RbMn<sub>4</sub>O<sub>8</sub> in Cm, no. 8; r²SCANh; E<sub>f</sub> -2.0 eV/atom
Ca<sub>2</sub>CrRe<sub>2</sub>O<sub>12</sub> in Pbcn, no. 60; r²SCAN; E<sub>f</sub> -2.3 eV/atom
La3MnON4 in I4/mcm; r²SCAN; bulk modulus B<sub>0</sub> 147 GPa
ErNiO3 in P21/c; r²SCAN+U (remark: without scattering by spins); κ<sub>L</sub> along a at 300 K (BTE, r2SCAN+U) 6.22 W m-1 K-1; b-axis κ<sub>L</sub> at 300 K from the phonon BTE with r2SCAN+U 7.15 W m-1 K-1; phonon thermal conductivity in the c direction at 300 K from the BTE with r2SCAN+U force constants 6.72 W m-1 K-1; largest eigenvalue of κ<sub>lat</sub> (r2SCAN+U, phonon BTE, T = 300 K) 7.15 W m-1 K-1; directionally averaged isotopically pure lattice thermal conductivity κ<sub>lat</sub> at 300 K from the Boltzmann transport equation with r²SCAN+U 6.87 W m-1 K-1
W<sub>3</sub>Ge<sub>2</sub> in I4/mmm, no. 139; r²SCAN, intrinsic part, bands filled at 300 K; spin Hall conductivity (r2SCAN) -992 ħ/e S/cm; r²SCAN intrinsic SHC for a spin current polarized along its flow direction 177 ħ/e S/cm
La<sub>3</sub>PS<sub>2</sub> in Immm, no. 71; r²SCAN; energy width ΔE of the transparent range above the lowest plasmon resonance 0.15 eV; hyperbolic bandwidth 0.00 eV; CIE 1976 a,b chroma 21; L* colour parameter 43; red–green coordinate a* -9; CIE b* -19
Cs<sub>2</sub>Hg<sub>3</sub>SiTe<sub>6</sub> in C2/c, no. 15; r²SCAN; shear modulus 7 GPa; E 19 GPa
CrB<sub>3</sub> in R-3m, no. 166, spin-orbit: if heavy; r²SCAN; lowest principal value of ρ<sub>e</sub>-ph at 300 K from r2SCAN with any correction for spin-orbit interaction 7.07 μΩ-cm; resistivity anisotropy ρ<sub>max</sub>/ρ<sub>min</sub> (r2SCAN, with any spin-orbit correction) 2.29; phonon-limited electrical resistivity at 77 K from the Ziman formula 0.47 μΩ-cm; temperature coefficient of the phonon-limited resistivity at 300 K (r2SCAN, with any spin-orbit correction) 0.488 % per K; Drude momentum relaxation time of electrons at 300 K in r2SCAN, with any spin-orbit coupling correction included 20.4 fs; bare plasma frequency from the r2SCAN functional, after any correction for spin-orbit effects 4.61 eV
BaHfS3 in Pnma, temperature: 300; r²SCAN+rVV10; phonon thermal conductivity along the c axis at 300 K from r2SCAN Boltzmann transport calculations 1.73 W m-1 K-1
Cd2AsBr in No. 122; r²SCAN+rVV10; average effective mass of the heavier carrier 1.05 m0
CdIn in R-3m; r²SCAN; total magnetic moment per atom 0.0 μ_B/atom
Ca<sub>4</sub>CoHf<sub>5</sub>Ti<sub>5</sub>TaO<sub>28</sub> in P1, no. 1; r²SCAN; high-frequency dielectric constant ε<sub>∞</sub> (r2SCAN) 4.96
Hf<sub>2</sub>Zr<sub>2</sub>C<sub>3</sub>Cl<sub>2</sub> in R-3m, no. 166; r²SCAN+D4, with independent particles; imaginary part of the film's refractive index at 193 nm 1.31; refractive index n of the film at 193 nm 2.17
SrCaB<sub>12</sub>O<sub>8</sub>N<sub>8</sub> in Pc, no. 7; HSE; calculated minimum direct band gap 5.92 eV; density 2.64 g/cm3; energy relative to the most stable decomposition products 20 meV per atom
Ca3SbBO3 in P63/mmc, (11-24) surface; r²SCAN; surface energy per unit area 0.9 J/m^2
WO<sub>2</sub> in P2<sub>1</sub>/c, no. 14; Meep, on r²SCAN+U with the gap of HSE06; extinction ratio of the wire grid at 365 nm 9.8 dB; wire-grid polarizer transmittance at 365 nm 79 %
Sr<sub>3</sub>Pb<sub>2</sub>Ti<sub>6</sub>SnO<sub>18</sub> in Cm, no. 8; r²SCAN; shear modulus 40 GPa; E 100 GPa
NbO<sub>2</sub> in P2<sub>1</sub>/c, no. 14; r²SCAN+rVV10; net transport spin polarization along the majority-spin direction 0.00 %; r.m.s. velocity on the Fermi surface 2.72 10⁵ m/s; min. plasma freq. over all directions 2.08 eV; resistivity scaling figure of merit ρ<sub>0</sub> × λ 22.5 10⁻¹⁶ Ω m²; ρ<sub>0λ</sub> along the optimal transport axis 19.4 10⁻¹⁶ Ω m²; resistivity scaling figure of merit ρ<sub>0</sub> × λ (worst axis) 28.1 10⁻¹⁶ Ω m²
PbBrCl in Pnma, no. 62; r²SCAN, of the electrons alone, at long wavelengths; birefringence magnitude 0.086; index of refraction 2.285
Ba<sub>4</sub>MgSb<sub>3</sub>O<sub>12</sub> in Im-3m, no. 229; r²SCAN; density 6.65 g/cm3; energy relative to the most stable decomposition products 41 meV per atom; E<sub>coh</sub> 5.01 eV/atom; DOS(E<sub>F</sub>) 0.08 per eV per atom
Nb<sub>3</sub>VB<sub>8</sub> in P6/mmm, no. 191, spin-orbit: if heavy; r²SCAN with the coupling to phonons; γ (r2SCAN, with SOC correction if any) 17.75 mJ/(mol K²)
Ge<sub>4</sub>Mo<sub>3</sub>N<sub>9</sub> in P6<sub>3</sub>/mmc, no. 194; r²SCAN; energy width ΔE of the transparent range above the lowest plasmon resonance 0.06 eV; hyperbolic bandwidth 0.33 eV; CIE 1976 a,b chroma 2; L* colour parameter 65; red–green coordinate a* -2; CIE b* 0.0
CaBiSbO6 in P312, carriers: electrons; PBEsol, with the gap widened to HSE06's; electronic part of the relative permittivity after widening the bandgap to that of HSE06 3.6; static dielectric constant ε<sub>0</sub> with a scissor correction to the HSE06 gap 10.3
Tl2Ca2Pb2Mg3Ge4Se16 in I-42d; HSE; calculated bandgap 2.4 eV
Ba3Be4Si4B4O21 in Pc; HSE; calculated minimum direct band gap 8.03 eV
ZnAl<sub>2</sub>SnP<sub>4</sub> in I-42m, no. 121; HSE; calculated bandgap 2.0 eV
Zr5Mo in C2/m, (40-1) surface; r²SCAN; surface energy per unit area 1.7 J/m^2
NiMnCr2O6 in R3, (11-20) surface; r²SCAN+U; surface energy per unit area 1.6 J/m^2
Bi<sub>2</sub>Te in P-3m1, no. 164; r²SCAN+D4; total magnetic moment per atom 0.0 μ_B/atom
HgIn4S6 in C2/m; r²SCAN+rVV10; density 5.87 g/cm3; energy relative to the most stable decomposition products 105 meV per atom; E<sub>coh</sub> 3.31 eV/atom; DOS(E<sub>F</sub>) 0.18 per eV per atom
TlAlTe<sub>2</sub> in I-42d, no. 122; HSE06+D3; total magnetic moment per atom 0.0 μ_B/atom
NaGeB<sub>6</sub> in Cmce, no. 64; r²SCAN with the gap of HSE06, with independent particles; largest principal value of the long-wavelength refractive index n<sub>∞</sub> 2.75; single-oscillator energy E<sub>0</sub> 6.6 eV